DFT results

With DFT-r2SCAN, we obtain for tetragonal LaC2 (I4/mmm) a plasma energy of 5.7 eV, a root mean square Fermi speed of 0.81 ×10⁶ m/s, a states of both spins at Fermi level of 0.33 per eV per atom, an electron phonon coupling lambda of 0.48, a transport electron phonon coupling of 0.51 and a phonon energy below which half of the transport coupling lies of 14 meV.